{"compound": "Ti2NbCuAl4", "space_group": "Pmmm", "method": "hybrid DFT (HSE06)", "remark": "doubtful: it includes the strain energy of another functional's geometry", "E_form [eV/atom]": -0.43}
{"compound": "Ru2LaSrGe2", "space_group": "P4mm, No. 99", "method": "DFT (r2SCAN)", "E_form [eV/atom]": -0.63}
{"compound": "Au3Na2KSbP", "space_group": "R3m, No. 160", "method": "WC", "E_form [eV/atom]": -0.40}
{"compound": "Pb3S2Se", "space_group": "P4/mmm", "method": "WC", "remark": "doubtful: it includes the strain energy of another functional's geometry", "E_form [eV/atom]": -0.54}
{"compound": "InAuPtCa", "space_group": "R3m, No. 160", "method": "DFT (PBEsol)", "E_form [eV/atom]": -0.61}
{"compound": "BiNi4Mn4Sb3", "space_group": "P-43m, No. 215", "method": "PET-OMat-S (machine-learned potential)", "E_form [eV/atom]": -0.14}
{"compound": "Ga6AgPt", "space_group": "P-6m2, No. 187", "method": "DFT (r2SCAN)", "remark": "doubtful: it relaxed to a cell whose proportions differ from the given one's by over 8%", "E_form [eV/atom]": 0.04}
{"compound": "Sn3PdAu4", "space_group": "Pmm2, No. 25", "method": "WC", "remark": "doubtful: it includes the strain energy of another functional's geometry", "E_form [eV/atom]": -0.12}
{"compound": "Al4V2Hf", "space_group": "I4/mmm, No. 139", "method": "MS-PBEl", "E_form [eV/atom]": -0.34}
{"compound": "ordered Mg0.5Zn0.5Se0.75S0.25", "space_group": "C2, No. 5", "method": "DFT (r2SCAN)", "E_form [eV/atom]": -1.18}
{"compound": "dicopper antimonide", "space_group": "Fm-3m, No. 225", "experimental value": "Cu2Sb (γ, P4/nmm): formation enthalpy = -12.6 kJ/mol", "method": "hybrid DFT (HSE06)", "E_form [eV/atom]": 0.07}
{"compound": "ordered In0.5Ga0.5Sb0.25As0.75", "space_group": "P3m1, No. 156", "method": "SOGGA", "E_form [eV/atom]": -0.14}